Simulation summary

unsupported w-ZnO(0001) film (P6_3mc, 7 cation layers), 2×2 cell, with 2 × (OH⁻ added on the positive face and H⁺ added on the negative face), doped with 2 N for O and 1 O vacancy per 36 Å² cell, dopants in the outermost cation layer at the polarization's negative face by one-shot HSE06 on r²SCAN+rVV10 orbitals and geometries (remark: the same calculation in r2SCAN+rVV10 missed its lab check; unsure, as the film's gap is nearly or fully closed in r2SCAN+rVV10 with the dopants in the middle) -> E_seg relative to the film center (negative favors segregation) -1.405 eV per N
unsupported 6-cation-layer Hf0.5Zr0.5O2 (101) slab cleaved from the tetragonal P42/nmc phase, indexed on a 3.6 × 3.6 × 5.2 Å cell, Hf and Zr in alternate planes, with 2 H2O taken up on each face, doped with 2 N for O and 1 O vacancy per 45 Å² cell, dopants in the second cation layer at the face with the higher vacuum level before doping by LDA on r²SCAN+rVV10 geometries (remark: the same calculation in r2SCAN+rVV10 missed its lab check; includes a lasting rearrangement of the host) -> E_seg relative to the film center (negative favors segregation) -0.013 eV per N
free-standing ZrO2 slab (parent phase: monoclinic P21/c, orientation: (-111), cation layers: 6), bare, doped with 1 N for O and 1 F for O per 44 Å² cell, dopants in the second cation layer by one-shot HSE06 on r²SCAN+rVV10 orbitals and geometries (remark: the same calculation in r2SCAN+rVV10 missed its lab check) -> E_seg relative to the film center (negative favors segregation) -0.098 eV per N
free-standing HfO2 slab (parent phase: polar orthorhombic Pca21, orientation: (010), cation layers: 6), polar axis c, 2×1 cell, bare, doped with 2 N for O and 1 O vacancy per 53 Å² cell, dopants in the outermost cation layer at the face with the higher vacuum level before doping by r²SCAN+rVV10 (remark: this method missed its lab check; the doped film is only metastable with the dopants in the middle; includes a rearrangement of a face with the dopants in the middle) -> E_seg relative to the film center (negative favors segregation) -0.156 eV per N